formula	symmetry	method	remark	result
AlB₄Mn	P6/mmm, hexagonal	r²SCAN	-	largest atom-resolved magnetic moment 3.38 Bohr magnetons; net magnetization 0.00 T; magnitude of the spin polarisation P at the Fermi energy 0.00 %; ferromagnetic stabilization energy relative to the lowest competing magnetic order -42 meV per magnetic atom
Li₄Ni₃O₁₆Sb₂Ti₃	Cm, monoclinic	r²SCAN+U	-	largest atom-resolved magnetic moment 1.67 Bohr magnetons; net magnetization 0.00 T; ferromagnetic stabilization energy relative to the lowest competing magnetic order -4 meV per magnetic atom
Fe₃(SO₄)₄·2H₂O	P2₁/c, monoclinic	r²SCAN+U	-	largest atom-resolved magnetic moment 4.05 Bohr magnetons; net magnetization 0.00 T; ferromagnetic stabilization energy relative to the lowest competing magnetic order -11 meV per magnetic atom
Al₄O₉V₂	P3̄c1, trigonal	r²SCAN+U+rVV10	-	largest atom-resolved magnetic moment 1.52 Bohr magnetons; net magnetization 0.00 T; ferromagnetic stabilization energy relative to the lowest competing magnetic order -2 meV per magnetic atom
Mn₅O₂₄P₆Ti	P2₁, monoclinic	r²SCAN+U	-	largest atom-resolved magnetic moment 3.90 Bohr magnetons; net magnetization 0.00 T; ferromagnetic stabilization energy relative to the lowest competing magnetic order -3 meV per magnetic atom
IrO₅Sr₂	Pnma, orthorhombic	r²SCAN+rVV10	-	largest atom-resolved magnetic moment 1.02 Bohr magnetons; net magnetization 0.00 T; ferromagnetic stabilization energy relative to the lowest competing magnetic order -56 meV per magnetic atom
CaMoO₃	Pnma, orthorhombic	r²SCANh	-	largest atom-resolved magnetic moment 0.96 Bohr magnetons; net magnetization 0.00 T; ferromagnetic stabilization energy relative to the lowest competing magnetic order -110 meV per magnetic atom
FeRh3Al4	P4/mmm	r²SCAN	the magnetic order is undecided	largest atom-resolved magnetic moment 1.98 Bohr magnetons; net magnetization 0.06 T; magnitude of the spin polarisation P at the Fermi energy 2 %; ferromagnetic stabilization energy relative to the lowest competing magnetic order -7 meV per magnetic atom